CaBiS2Br [C2/m], (010) plane strained biaxially by +1%; DFT-r2SCAN; longest distance from Br to its first shell of neighbours: 2.867 Å; strain normal to the (010) plane: -0.448 %
Na2TlInBr4 [P2/m], under uniaxial strain of -3% in the [100] direction; DFT-HSE06; longest distance from Br to its first shell of neighbours: 3.338 Å; mean transverse strain: 0.969 %
Li3H3I2ClBr3 [Cm], (001) plane strained biaxially by -0.5%; DFT-r2SCAN; longest distance from Br to its first shell of neighbours: 2.765 Å; strain normal to the (001) plane: 0.214 %
SrOBr [C2/m], 3 GPa; r2SCAN+D3(BJ); longest distance from Br to its first shell of neighbours: 3.098 Å; change in volume: -14.60 %